Simulation summary

Compound; Space group; System; Theory; Remark; Energy per atom relative to the bulk crystal at 0 K [eV atom⁻¹]; Surface excess energy based on nominal area at 0 K [J/m^2]
Pt; Fm-3m, No. 225; suspended 1.48 nm diameter [100]-oriented nanowire, 45 atoms per period; DFT (PBEsol); not checked against measurements; 0.621; 2.45